formula & system & theory & shortest bond length O-W [Å] & longest bond length O-W [Å] \\
\hline
bare monoclinic WO3(001) & surface O atom (bonded to 2 W; 2.2 Å below the surface's top heavy atom; one of 8 alike) & r2SCAN+rVV10 & 1.90 & 1.91 \\